DFT results

HSE06 run on wurtzite GaN with Be on 4.17% of the cation sites and Hf on 4.17% of the cation sites, stress-free, one quasi-random Ga44Be2Hf2N48 cell (remark: not checked against measurements) finished: static permittivity perpendicular to c (at fixed strain) = 9.55, static permittivity along c (at fixed strain) = 10.72